DFT results

* amorphous InGaZnO4 of low density (5.24 g/cm³), In atom (neighbours O at 2.09, 2.12, 2.13, 2.16 and 2.26 Å; nearest metal In at 3.16 Å; 4.21 Å from the defect) at an O vacancy (charge +1; the missing O was bonded to 2 Ga and 1 Zn; nearest metals Ga at 1.8 Å, Ga at 1.8 Å, Zn at 2.2 Å, Ga at 3.2 Å and In at 3.4 Å): LAK on r2SCAN geometries (remark: a learned potential made the glass; this form is never the stable one in HSE06) net s spin on the atom (in its PAW sphere) 0.003 electrons, net p spin on the atom (in its PAW sphere) 0.003 electrons, net d spin on the atom (in its PAW sphere) 0.001 electrons